monoclinic Mg3Zn2O5 in C2/m, indium-on-zinc substitution, 1 in every 6 substituted | PBE | theoretical widest gap near the Fermi level 2.395 eV | theoretical gap between filled and empty levels 0.000 eV
orthorhombic Cd2Zn2S3Te in Pmm2 | PBE | theoretical widest gap near the Fermi level 0.401 eV | theoretical gap between filled and empty levels 0.401 eV